First-principles data

DFT-r2SCAN predicts that an As-on-Ge substitution (As_Ge) (next to 1 Si and 3 Sn) in Sn₇Ge₂Si₅ (space group R3m) (1 of 6 replaced) has a density of electronic states g(E) within roughly 0.4 eV on either side of the Fermi level of 0.190 states/eV per atom. DFT-PBEsol gives ScU3Co6Ge2 (space group P3m1) a density of electronic states g(E) within roughly 0.4 eV on either side of the Fermi level of 1.282 states/eV per atom, a DOS spin polarization near E_F of 11.81 %, a highest spin magnetic moment among all atomic sites of 0.695 μB and an E_mix (ref. U₂Co₃Ge and Sc₂Co₃Ge, both P63/mmc) of 23.11 meV/atom. optB88-vdW predicts that an In-on-Nb substitution (In_Nb) in D022 niobium trialuminide (space group I4/mmm) (20% In doping) has a density of electronic states g(E) within roughly 0.4 eV on either side of the Fermi level of 0.436 states/eV per atom. DFT-HSE06 gives a neutral Li interstitial in In2Ga5Sb7 (space group P1) (28-atom cell) a theoretical widest band gap in the vicinity of the Fermi level of 0.471 eV and a theoretical E_LUMO − E_HOMO of 0.000 eV. HSE03 predicts that Ba₂HfNbO₆ (space group Fm3̄m) has a density of electronic states g(E) within roughly 0.4 eV on either side of the Fermi level of 0.211 states/eV per atom. DFT-r2SCAN predicts that a Ni-on-Rh substitution (Ni_Rh) (next to 8 Hf and 6 Rh) in Hf₄MnRh₃ (space group P4/mmm) (1 of 12 replaced) has a density of electronic states g(E) within roughly 0.4 eV on either side of the Fermi level of 0.623 states/eV per atom. DFT-r2SCAN gives Co substituting for Mn in MnGa12 (space group Im-3) (1 in 4) (remark: doubtful) a substitution energy E_sub of 0.26 eV. DFT-PBEsol gives a neutral Si vacancy (V_Si) (site 4 of 4) in ordered Ge₀.₃Si₀.₇ (space group I4̄m2) (supercell of 50 atoms, under silicon-rich conditions) a defect formation enthalpy ΔH_f of 2.56 eV. When Ag (Fm-3m) is measured, the mean surface energy is 1.14 J/m² (crystal-vapor). TM predicts that the metallic silver (311) surface (slab thickness = 8.6 Å) (remark: doubtful: it includes the strain energy of another functional's geometry) has a surface energy γ of 1.40 J/m². optB86b-vdW predicts that a neutral Sb interstitial in In3GaSb4 (space group P-4m2) (32-atom cell, from the pure elements) (remark: doubtful: it includes the strain energy of another functional's geometry) has a defect formation enthalpy ΔH_f of 1.81 eV. DFT-PBEsol predicts that a Sb-on-Ge substitution (Sb_Ge) (site 4 of 4) in Si₅CGe₄ (space group P1) (1 of 12 replaced) has a density of electronic states g(E) within roughly 0.4 eV on either side of the Fermi level of 0.111 states/eV per atom. AM05 gives the Fe₂RhAu (100) surface (space group I4/mmm) (slab thickness = 3.8 Å) an electron work function of 4.52 eV. OFR2 gives CaScSb (space group P4/nmm) a density of electronic states g(E) within roughly 0.4 eV on either side of the Fermi level of 0.912 states/eV per atom. DFT-HSE06 predicts that TiPt5Au3 (space group Imm2) has a theoretical bandgap energy of 0.00 eV. DFT-PBEsol gives Ca₂AgInSe₄ (space group I4̄2m) an E_form of -1.02 eV atom⁻¹. DFT-r2SCAN predicts that a neutral H vacancy (V_H) (5-fold site) in hexagonal gadolinium(III) hydride (space group P3̄c1) (24-atom simulation cell) (remark: doubtful) has a DOS spin polarization near E_F of 42.55 %. DFT-PBEsol predicts that CaAg₄ZnGa₂ (space group R3̄m) has a cell volume per atom of 18.3 Å³/atom. DFT-HSE06 gives a neutral F vacancy (Vac_F) (2-fold site) in VInSbF₆ (space group P3) (27-atom cell, μ_i = μ_i(pure element)) (remark: doubtful: it includes the strain energy of another functional's geometry) a defect formation enthalpy ΔH_f of 4.68 eV. DFT-r2SCAN gives a Zn substitutional on B in AlBGaN₃ (space group P2₁, monoclinic) (1 in 6) a substitution energy E_sub of 4.26 eV. HSEsol gives Ti₃Pd₂ (space group P4/mmm) a magnetic moment per atom of 0.34 μB per atom. DFT-r2SCAN predicts that Ba₂SrPbO₅ (space group P4̄2m) (remark: doubtful: the cell and its end members may not have kept one structure) has an E_mix (ref. Ba₃PbO₅ and Sr₃PbO₅, both P4̄3m) of 1.113 meV/atom. HSEsol gives a (110)-cut slab of Fe₄PtNi (approximately 8 Å thick, indexed in the ordered unit cell, with Cu on the outermost Fe sites) a magnetic moment per atom of 1.23 μB per atom. DFT-HSE06 gives a Ta-on-Ga substitution (Ta_Ga) in rock-salt gallium mononitride (1 of 27 replaced) (remark: doubtful: it includes the strain energy of another functional's geometry) a substitution energy E_sub of 0.34 eV. DFT-PBEsol gives neutral O in an interstitial position (Oᵢ) in Mg₁₄YSc (space group P4/mmm) (64-atom cell, μ_i = μ_i(pure element)) a defect formation enthalpy ΔH_f of -4.51 eV.